bcc Mo Σ5 (210)[001] symmetrical tilt grain boundary with Bi impurity, one impurity atom per 0.89 nm² | RPBE (remark: only its sign in r2SCAN was checked against measurements) | Rice-Wang embrittlement energy per solute atom, signed negative for embrittlers and positive for cohesion enhancers, solute not redistributed after cleavage: -2.23 eV